DFT results

Within DFT (PBEsol), monoclinic NaCr5C9Se8 (C2/m) is found to have a net spin moment of 0.0 μB/atom.
orthorhombic MnCoAs (Pnma) was studied in DFT (r2SCAN), where its net spin moment equals 1.0 μB/atom.
hexagonal Ti2Ni4P3 (P-62m) was studied in r2SCAN+rVV10, where its net spin moment equals 0.0 μB/atom.
rhombohedral B2Te3S6 (R-3c) was studied in DFT (r2SCAN), where its net spin moment equals 0.0 μB/atom.